First-principles data

compound	system	functional	remark	result
(0001) surface of ruthenium carrying 1.0 F per nm² on the terrace	etch step *RuF4 + *F → RuF5(g) (the Ru is an adatom, and takes F from the terrace), surface unit cell of 1.01 nm²	rev-vdW-DF2//r2SCAN+rVV10	not checked against measurements; other bonds change too; the open-shell product is less sure	ΔE$_{des}$ of the gaseous product 4.65 eV; E$_{des}$ of the product from its lowest-energy adsorbed state found 4.36 eV
Cl-passivated Si(001)-(2×1) with rebonded SB step edges	reaction PH3(g) + Cl* → PH2* + HCl(g) (exchange with a surface group; the two bonds swap partners) at a surface Si atom that is rebonded to a step, surface cell area 4.73 nm²	HSE06-D3(BJ)//r2SCAN+rVV10	not checked against measurements; includes a rearrangement after desorption	energy of desorption of the gaseous product -0.06 eV
amorphous SiO$_2$ surface bearing 4.1 OH per square nanometre	etch step (*O)SiF3 + HCl(g) → *OH + SiClF3(g) (HCl breaking the last Si-O back bond; once the site has reacted with 2 HF), one Si at the site coordinated before the step to F at 1.57, 1.57 and 1.57 Å and O at 1.59 Å, 1.45 nm² simulation cell	rev-vdW-DF2//r2SCAN+rVV10	not checked against measurements; a better way to the gas may need less; one patch of a glass that a learned potential made; one site of one small amorphous model; the surface is metastable, as it has a lower form	ΔE$_{des}$ of the gaseous product 0.30 eV
chlorinated monoclinic HfO$_2$($\bar{1}$11) (2.3 terminal + 6.9 bridging Cl nm⁻²)	etch step *HfCl2 + *O + HF(g) + HF(g) → *HfCl2-F + *O-H + HF(g) (HF splitting its H-F bond over HfCl2 and O, with a second HF as the proton's relay), at a site where one Hf atom starts bonded to O at 1.98, O at 2.03, O at 2.06, O at 2.17, O at 2.31, Cl at 2.42, Cl at 2.73 Å, 1.31 nm² cell	ωB97M-V//r2SCAN+rVV10	not checked against measurements; a better way to the gas may need less; includes the strain of a crowded layer	ΔE$_{des}$ of the gaseous product 0.58 eV
amorphous InGaZnO$_4$ with an areal OH density of 6.9 groups/nm²	reaction O-H* + O-BCl2* → (O)2BCl* + HCl (later ligand exchange; following O-H* + BCl3 → O-BCl2* + HCl; the grafted B is bonded to one O and one OH of the surface), surface cell area 1.16 nm²	r2SCAN+rVV10	not checked against measurements; one patch of a glass that a learned potential made	energy of desorption of the gaseous product 0.54 eV
amorphous Si$_3$N$_4$ surface bearing 4.3 fluorine atoms and 4.3 NH groups per square nanometer	etch step (*N)2SiF2 + HF(g) + NH3(g) → (*N)SiF3 + *NH + NH3(g) (HF breaking the Si-N back bond, with NH3 as the proton's relay; once the site has reacted with 1 HF), fourfold-coordinated Si, initially 1.58/1.58 Å from its F neighbors and 1.72/1.74 Å from its N neighbors, 1.72 Å bond dissociates, 1.16 nm² simulation cell	r2SCAN+rVV10	not checked against measurements; a better way to the gas may need less; its edge-sharing tetrahedra may be unusually reactive; one patch of a glass that a learned potential made; one site of one small amorphous model; the surface is metastable, as it has a lower form	desorption energy E$_{des}$ of the volatile product 0.44 eV
H-covered Si$_{0.5}$Ge$_{0.5}$(100) surface (2×1, 1 H on each dimer atom)	etch step (*Ge)2(*SiH)GeH + Br(g) → (*Ge)2(*SiH)Ge• + HBr(g) (Br• taking H), 1.22 nm² supercell	rev-vdW-DF2//r2SCAN+rVV10	not checked against measurements; one random arrangement of the alloy	desorption energy E$_{des}$ of the volatile product 0.30 eV
bare monoclinic ZrO2(001)	etch step *Zr + *OH + HF(g) → *Zr-F + H2O(g) (HF turning OH into H2O; once the site has reacted with 1 HF), 1.07 nm² cell	HSE06-D3(BJ)//r2SCAN+rVV10	not checked against measurements; a better way to the gas may need less; the surface is metastable, as it has a lower form	ΔE$_{des}$ of the gaseous product 1.72 eV
(0001) surface of titanium carrying 7.6 F per nm² on the terrace	etch step *TiF + *F → TiF2(g) (the Ti is an adatom, and takes F from the terrace), surface unit cell of 1.19 nm²	r2SCAN+rVV10	not checked against measurements; its electronic state is in doubt; r2SCAN+rVV10's magnetism here may be an artefact; the open-shell product is less sure	ΔE$_{des}$ of the gaseous product 3.90 eV; E$_{des}$ of the product from its lowest-energy adsorbed state found 4.11 eV
Cl/Si(001)-(2×1) with one subsurface P atom under the active site	reaction GeH4(g) + Cl* → H* + GeH3Cl(g) (exchange with a surface group; the two bonds swap partners) at a surface Si atom, surface cell area 2.36 nm²	r2SCAN+rVV10	not checked against measurements; includes a rearrangement after desorption	energy of desorption of the gaseous product -0.12 eV
germanium (100)-(2×1) surface passivated with one OH and one H per dimer, OH groups in a line on one side of the dimer row	reaction O-H* + SiH3(NiPr2) → O-SiH3* + HNiPr2 (first ligand exchange), surface cell area 1.28 nm²	RPBE//r2SCAN+rVV10	not checked against measurements; includes a rearrangement after desorption; the by-product is still bonded	energy of desorption of the gaseous product -1.21 eV
amorphous Al$_2$O$_3$ slab with a surface OH density of 7.2 nm⁻² after a single ligand exchange between Mo(NMe2)4 and O-H* giving O-Mo(NMe2)3* and Me2NH	reaction Mo(NMe2)3* + H2 → MoH(NMe2)2* + HNMe2, 1.11 nm² surface unit cell	r2SCAN+rVV10	not checked against measurements; one patch of a glass that a learned potential made; the path was followed in a higher electronic state; the precursor's own reaction is doubtful; the slab has a lower form	energy required to desorb the gaseous product 1.56 eV